{"compound": "Mo2HfN", "space_group": "Cmmm, #65", "method": "HSE03", "atomic volume [Å³ per atom]": 14.4}
{"compound": "Pt6WTi", "space_group": "P-6m2, #187", "method": "GGA-PBEsol", "atomic volume [Å³ per atom]": 14.9}